Computed values

formula & system & theory & remark & result \\
\hline
hexagonal BN & V$_{\mathrm{B}}$–H$_{\mathrm{i}}$ pair, at the measured lattice, charge -1, spin 1/2, about C2v symmetry, nucleus: B with 3 N at 1.44 to 1.45 Å, 3.78 Å from the atom with the most spin, mean of 2 alike & DD-PBE0 on HSE06 geometries & - & a$_{iso}$(¹¹B) 5.12 MHz; ¹¹B anisotropic hyperfine constant b (A∥ = a + 2b) 0.77 MHz; ¹¹B quadrupolar coupling constant C$_{Q}$ 3.71 MHz; Voronoi atomic spin population ρ 0.004 electrons \\
zinc blende Ge$_{0.5}$Si$_{0.5}$ & Se$_{\mathrm{Ge}}$ center, ordered cell, defect charge +2, scattering by free carriers not included & PBEsol (partly with r2SCAN force constants) + T-matrix and Boltzmann transport & the same calculation in r2SCAN missed its lab check on dopants that give free carriers; from a small supercell, whose images affect the defect strongly; the real, disordered material conducts heat much less well & κ$_{lat}$(300 K) at a defect concentration of 1×10¹⁷ cm⁻³ 109 W/(m K); κ$_{ph}$ (T = 300 K, n$_{def}$ = 1 × 10¹⁸ cm⁻³) 108 W/(m K); κ$_{lat}$(300 K) at a defect concentration of 1×10¹⁹ cm⁻³ 105 W/(m K); lattice thermal conductivity (LTC) with 1 × 10^20 defects/cm^3 at T = 300 K 84.4 W/(m K); lattice thermal conductivity κ$_{L}$ (300 K, 1e21 defects/cm³) 39.9 W/(m K) \\